Simulation summary

With r²SCAN, we obtain for tetragonal AlTaO4 [P-4m2] (remark: doubtful) a hole effective mass m_h* harmonically averaged over directions of 1.038 m_0.
With mBJ, we obtain for rhombohedral SrFe2HfO6 [R3] (+3% biaxial strain parallel to (0001)) (remark: doubtful) a hole effective mass m_h* harmonically averaged over directions of 1.773 m_0.
Calculations on LiCu4BiO4 [C2] (-1.5% biaxial strain in the (001) plane) with GGA-PBEsol yield a hole effective mass m_h* harmonically averaged over directions of 1.595 m_0, a total energy per atom referenced to zero strain of 1.459 meV atom⁻¹ and an average of the two in-plane principal stresses (tension taken as positive) of -0.996 GPa.
Calculations on orthorhombic ordered Sn0.25Si0.75O2 [Pmmm] (-1% biaxial strain parallel to (001)) with GGA-PBEsol yield a hole effective mass m_h* harmonically averaged over directions of 1.341 m_0, a total energy per atom referenced to zero strain of 4.739 meV atom⁻¹ and an average of the two in-plane principal stresses (tension taken as positive) of -8.080 GPa.
With PBE+SOC, we obtain for cubic BP a hole effective mass m_h* harmonically averaged over directions of 0.281 m_0.
Calculations on rhombohedral Ba3AsPO8 [R3m] (uniaxial ε_[0001] = +4.5%, ε_⊥ = 0) with PBEsol+D3 yield a hole effective mass m_h* harmonically averaged over directions of 2.768 m_0.
With PBE+D3(BJ), we obtain for tetragonal ordered In0.25Ga0.25Al0.5Sb [P-4m2] (uniaxial [110] strain of +2%) (remark: doubtful: the gap is so narrow that the bands may be inverted) a hole effective mass m_h* harmonically averaged over directions of 0.045 m_0.
Calculations on orthorhombic Ta2O5 [Pmmn] (uniaxial ε_[010] = -2.25%, ε_⊥ = 0) with r²SCAN yield a hole effective mass m_h* harmonically averaged over directions of 2.175 m_0, a total energy per atom referenced to zero strain of 8.256 meV atom⁻¹ and an applied uniaxial stress (σ > 0 for tension) of -8.577 GPa.
With GFN1-xTB (tight binding), we obtain for monoclinic ordered WSe1.75S0.25 [Cm] (-1% biaxial strain parallel to (001)) a hole effective mass m_h* harmonically averaged over directions of 0.776 m_0, a total energy per atom referenced to zero strain of 1.627 meV atom⁻¹ and an average of the two in-plane principal stresses (tension taken as positive) of -1.460 GPa.
With GLLB-SC, we obtain for CsCl-type KI a hole effective mass m_h* harmonically averaged over directions of 0.926 m_0.
With GGA-PBEsol, we obtain for orthorhombic ordered Hf0.25Zr0.25Ti0.5O2 [Cmm2] (uniaxial [100] strain of +1%) a hole effective mass m_h* harmonically averaged over directions of 2.621 m_0, a total energy per atom referenced to zero strain of 1.360 meV atom⁻¹ and an applied uniaxial stress (σ > 0 for tension) of 3.748 GPa.
With rSCAN, we obtain for orthorhombic ordered Sn0.25Ge0.25Si0.5O2 [Immm] (shear strain of +4.5% between the [001] and [100] directions) a hole effective mass m_h* harmonically averaged over directions of 1.329 m_0, a total energy per atom referenced to zero strain of 6.520 meV atom⁻¹ and a shearing stress (τ) of 5.002 GPa.
Calculations on NaBiF6 [Fm-3m] (on the lattice of NaSbF6) with rev-vdW-DF2 (remark: doubtful) yield a hole effective mass m_h* harmonically averaged over directions of 4.132 m_0.
With GGA-PBE, we obtain for Si3Se2O4 [C2] a hole effective mass m_h* harmonically averaged over directions of 1.356 m_0.
With LDA, we obtain for cubic ordered BaZr0.5Ti0.5O3 [Fm-3m] (pressure: 2.5 GPa) a hole effective mass m_h* harmonically averaged over directions of 1.161 m_0.
Calculations on cotunnite HfO2 [Pnma] with rSCAN yield a hole effective mass m_h* harmonically averaged over directions of 1.052 m_0.